Simulation summary

Task: estimate the PBE+D3(BJ) result for BeCd<sub>4</sub>Zn<sub>3</sub>Te<sub>8</sub> (Pm) (under biaxial strain of -1% in the (100) plane).
Answer: hole conductivity effective mass (directional harmonic mean) 0.273 m_0

Q: What does GGA-PBEsol give for KLiMn<sub>3</sub>O<sub>6</sub> (C2) (at 8 gigapascals) (remark: doubtful)?
A: The hole conductivity effective mass (directional harmonic mean) is 6.493 m_0.

Task: estimate the GGA-PBEsol result for ordered Sc<sub>0.5</sub>Ga<sub>0.5</sub>N (P-4m2) (uniaxial strain ε = +3% along [100]).
Answer: hole conductivity effective mass (directional harmonic mean) 1.323 m_0, E<sub>strain</sub> 6.250 meV per atom and uniaxial stress (tension positive) 5.116 GPa

Task: estimate the PBEsol+D3 result for MgCd<sub>3</sub>S<sub>2</sub>Se<sub>2</sub> (P3m1).
Answer: hole conductivity effective mass (directional harmonic mean) 0.322 m_0, G<sub>H</sub> 12.85 GPa, Young's modulus E in the Hill approximation 36.16 GPa, C<sub>11</sub> 83.20 GPa and C<sub>12</sub> 58.36 GPa

Task: estimate the mBJ result for GeSiS<sub>2</sub>Se<sub>2</sub> (C2) (uniaxial strain ε = +0.5% along [001]) (remark: doubtful).
Answer: hole conductivity effective mass (directional harmonic mean) 1.287 m_0

Q: What does GGA-PBE give for ZrSn3S8 (R-3m) (+0.75% biaxial strain in the (0001) plane) (remark: doubtful)?
A: The hole conductivity effective mass (directional harmonic mean) is 1.030 m_0.

Task: estimate the GGA-PBEsol result for ordered Hf<sub>0.5</sub>Ti<sub>0.5</sub>O<sub>2</sub> (P2<sub>1</sub>/c).
Answer: hole conductivity effective mass (directional harmonic mean) 2.749 m_0

Q: What does GGA-PBE give for a 2D sheet of W<sub>2</sub>Se<sub>3</sub>O?
A: The hole conductivity effective mass (directional harmonic mean) is 2.651 m_0.